Calculated properties

* Ge(100) (2×1) reconstructed surface with every dimer atom capped by one H, (tert-butyl)phosphine adsorbed, cell footprint 1.28 nm²: r²SCAN+rVV10 shortest distance from the molecule's P to the surface's H 2.98 Å